KHBr2 (11-20) (P63/mmc) (thickness t = 7.7 Å) was studied in DFT-PBEsol, where its ionization potential (IP) equals 6.24 eV.

Within hybrid DFT (HSE06), GaBP2 (11-20) (P3m1) (thickness t = 8.7 Å) is found to have an ionization potential (IP) of 5.58 eV.

Within r2SCAN+D4, AgIBr2 (100) (C2/m) (thickness t = 7.4 Å) is found to have an ionization potential (IP) of 5.87 eV.

Within AM05, Ca2AsI (11-20) (R-3m) (thickness t = 4.3 Å) is found to have an ionization potential (IP) of 3.77 eV.

Within HSEsol, ZnVO3 (010) (Cmcm) (thickness t = 15.2 Å) is found to have an ionization potential (IP) of 7.04 eV.

Within HISS, Sc2InN3 (010) (C2/c) (thickness t = 9.6 Å) is found to have an ionization potential (IP) of 5.06 eV.

The (010) surface of Na2PtS2 (Immm) (9.9 Å film) was studied in r2SCAN+D3(BJ)-ATM, where its ionization potential (IP) equals 4.90 eV.

Within hybrid DFT (HSE06), MgZrNi2Bi2 (110) (I-42d) (thickness t = 10.9 Å) is found to have an ionization potential (IP) of 4.00 eV.

RbCrVCl6 (11-20) (P312) (thickness t = 12.4 Å) was studied in DFT-PBEsol, where its ionization potential (IP) equals 4.86 eV.

A sheet of GaAlSe3 (Cmc21) (3 layers) was studied in r2SCAN+D3(BJ), where its ionization potential (IP) equals 6.27 eV.

A (100) slab of Ba2TiSe4 (approximately 7 Å thick, indexed in the ordered unit cell, with S on the outermost Se sites) was studied in HISS, where its ionization potential (IP) equals 4.70 eV.

Within hybrid DFT (HSE06), CsMoO3 (001) (P21/m) (thickness t = 14.2 Å) is found to have an ionization potential (IP) of 4.23 eV.

Within rVV10, a sheet of BaSeS (Cmcm) (1 layer) is found to have an ionization potential (IP) of 4.89 eV.

The (11-20) surface of NaCuBrI (P3m1) (8.7 Å film) was studied in BEEF-vdW, where its ionization potential (IP) equals 4.97 eV.

In3GaP2Sb2 (11-20) (R3m) (thickness t = 4.3 Å) was studied in hybrid DFT (HSE06), where its ionization potential (IP) equals 5.50 eV.

Within DFT (r2SCAN), the point defect Vac_{S}[0] in a sheet of WSTe (periodic cell with 36 atoms) is found to have an ionization potential (IP) of 5.09 eV.

Within DFT-PBEsol, Ba3CrN3 (0001) (P63/m) (thickness t = 5.4 Å) is found to have an ionization potential (IP) of 1.96 eV.

PbSnS2 (010) (Pmmn) (thickness t = 5.8 Å) was studied in WC, where its ionization potential (IP) equals 4.31 eV.

K2LiScCl6 (100) (I4/m) (thickness t = 10.3 Å) was studied in DFT (r2SCAN), where its ionization potential (IP) equals 7.22 eV.

KPbF2Br (100) (Cmcm) (thickness t = 8.9 Å) was studied in DFT (r2SCAN), where its ionization potential (IP) equals 6.48 eV.

Within DFT-PBEsol, YCuS2 (11-20) (P3m1) (thickness t = 5.8 Å) is found to have an ionization potential (IP) of 4.50 eV.

Within DFT-PBEsol, Cd2Zn3S5 (010) (Cm) (thickness t = 7.8 Å) is found to have an ionization potential (IP) of 6.03 eV.

Within DFT (LDA), a 2D form of SnGeSSe3 (P21/m) (1 monolayer) is found to have an ionization potential (IP) of 5.92 eV.

Within DFT (LDA), KCl3 (001) (P-1) (thickness t = 15.2 Å) is found to have an ionization potential (IP) of 7.23 eV.